HfWTi2C4 [R3m] was studied in vdW-DF3-opt1, where its DOS within ~0.2 eV of EF equals 0.262 states/eV per atom.

Within HSE, ZnGa3Ge4 (zinc gallium germanide) [Imm2, no. 44] is found to have a calculated electronic band gap of 0.00 eV.